[GGA-PBEsol] Nb2Si (I4/mcm): enthalpy of formation = -0.63 eV atom⁻¹
[r²SCAN] Li3ScBi2 (P-3m1): enthalpy of formation = -0.69 eV atom⁻¹
[HSEsol] Cd2Zn2TeSe3 (C2): enthalpy of formation = -0.72 eV atom⁻¹
[r²SCAN] Zr7Co3 (P63mc): enthalpy of formation = -0.16 eV atom⁻¹
[r²SCAN0] Mg8Sc15IrO32 (R-3m): enthalpy of formation = -3.50 eV atom⁻¹
[r²SCAN+U] Sr23MgNi24O72 (Cm): enthalpy of formation = -1.85 eV atom⁻¹
[r²SCAN] ScFeAl (Amm2): enthalpy of formation = -0.37 eV atom⁻¹
[r²SCAN+rVV10] α-AgSO4 (C2/c): enthalpy of formation = -1.05 eV atom⁻¹